First-principles data

Task: estimate the the Bethe-Salpeter equation (on r²SCAN's bands, from HSE06's gap) result for Ca2Ti3O8 in C2/m, no. 12 (gap: HSE06).
Answer: photon energy of the first bright exciton (counted from HSE06's gap) 3.73 eV

Task: estimate the the Bethe-Salpeter equation (on r²SCAN's bands, from HSE06's gap) result for wurtzite MgSe in P63mc, no. 186 (gap: HSE06).
Answer: photon energy of the first bright exciton (counted from HSE06's gap) 3.50 eV

Task: estimate the the Bethe-Salpeter equation (on r²SCAN's bands, from HSE06's gap) result for Sr3Sc2Ge3O12 in Ia-3d (gap: HSE06).
Answer: photon energy of the first bright exciton (counted from HSE06's gap) 4.74 eV